Simulation summary

## TiS [P63/mmc]
PBEsol results
lattice constant a: 3.208 Å
lattice constant c: 6.415 Å
density: 4.642 g/cm³
mean distance to the nearest neighbour: 2.450 Å
shortest distance from Ti to its first shell of neighbours: 2.450 Å
longest distance from Ti to its first shell of neighbours: 2.450 Å
experimental value: a = 3.31 Å (NiAs type), density 4.46 g/cm³ (hexagonal, theoretical density)